First-principles data

electron-impact cracking of ScHCl2 gas to ScCl2⁺ + H + 2e⁻ was studied in B2GP-PLYP-D3(BJ)//ωB97X-D3(BJ) (remark: not checked against measurements), where its thermochemical threshold Eth(0 K) equals 10.06 eV.
An In atom (bonded to 6 O; 3.39 Å from the defect) at interstitial H (charge +1; as a hydroxyl; nearest metals In at 2.5 Å, In at 2.6 Å, Zn at 2.8 Å, In at 3.1 Å and Ga at 3.3 Å) in amorphous In-Ga-Zn-O (In:Ga:Zn = 10:1:1) was studied in LAK on r2SCAN geometries (remark: such values missed their lab check, which had only other elements; a learned potential made the glass), where its C_Q(¹¹⁵In) equals 182 MHz.